Computed values

Calculations on an In atom (bonded to 5 O at 2.07 to 2.18 Å) in amorphous In-Ga-Zn-O (In:Ga:Zn = 3:1:1) (pristine structure from quench run 5) with HSE06 on r2SCAN geometries (remark: such values missed their lab check, which had only other elements; a learned potential made the glass) yield a ¹¹⁵In C_Q of 257 MHz.
With HSE06 hybrid DFT, we obtain for Mo at an interstitial site in AlInP2 [#115] (Δμi = 0 for all elements, relative to the elemental phases) (remark: a lower state may be missing; a hybrid suits this metal reservoir poorly; not checked against measurements) a defect formation enthalpy with the Fermi energy at midgap of 3.37 eV, a most stable charge state with the Fermi level at midgap of 1 e, a defect formation energy ΔHD,q (q = +3, EF = EV) of 1.55 eV, a defect formation energy ΔHD,q (q = +2, EF = EV) of 1.61 eV, a defect formation energy ΔHD,q (q = +1, EF = EV) of 2.24 eV and a defect formation energy ΔHD,q (q = 0, EF = EV) of 3.43 eV.
With HSE06 hybrid DFT, we obtain for Ni incorporated on the Mg sublattice in MgO [#225] (charge +1, spin 1/2, about D4h symmetry, nucleus: Mg with 6 O at 2.08 to 2.11 Å, 4.23 Å from the atom with the most spin, mean of 2 alike) (remark: the isotropic part lacks core polarization) a ²⁵Mg isotropic hyperfine coupling constant of -1.94 MHz and a ²⁵Mg axial hyperfine parameter b (A∥ = a + 2b) of -0.32 MHz.
Calculations on the aqueous cleavage of the Si-N bond of Si(OSi(OH)3)(OH)2-NHSiH3 (a cluster model of nitride with silica on it) by F⁻ with NH4⁺ (explicit solvation by 3 extra waters, 1 molar etchant in preassociated form, associative channel) with r2SCAN-D4/SMD//B3LYP-D4 (remark: this method missed its lab check; in ωB97M-V/SMD it lies below a neighboring minimum, so is no barrier from that side) yield a ΔG(separated reactants → H-transfer TS3) at 25 °C of 6.7 kJ mol⁻¹ and a G_rel of the 4th TS (Si–N bond-breaking step, 25 °C, separated reactants as reference) of 14.5 kJ mol⁻¹.